First-principles data

HSE06 hybrid DFT predicts that Co substituting for Si in sinoite (Si2N2O) (most favourable atomic arrangement for each defect charge) (remark: not checked against measurements) has a (-/2-) defect level above the top of the valence band of 3.51 eV, a linear pressure coefficient of ε(-1/-2) − E_VBM of 29 meV/GPa and a linear pressure coefficient of E_CBM − ε(-1/-2) of 29 meV/GPa.